According to r2SCAN+rVV10, a surface Hf atom (bonded to 6 O; 0.9 Å below the adsorbate-free surface's top heavy atom) beside reacted SiHMe3 (split into C3H9Si (on Hf and O) and H (on Hf)) on clean m-HfO2(001) (adsorption density 0.95 nm⁻²) (remark: the surface is metastable, as it has a lower form; other products may be lower) has a shortest bond length Hf-O of 2.04 Å and a longest bond length Hf-O of 2.28 Å.